Q: What does DFT (PBEsol) give for AuClCs2 (Fm-3m)?
A: The Poisson's ratio (Hill average) is 0.251, the longitudinal speed of sound in a polycrystal is 2.202 km/s, the transverse speed of sound in a polycrystal is 1.270 km/s and the elastic Debye temperature is 128.3 K.

Task: estimate the BEEF-vdW result for Ir7Rh (Fm-3m).
Answer: Poisson's ratio (Hill average) 0.234, longitudinal speed of sound in a polycrystal 5.351 km/s, transverse speed of sound in a polycrystal 3.153 km/s and elastic Debye temperature 425.7 K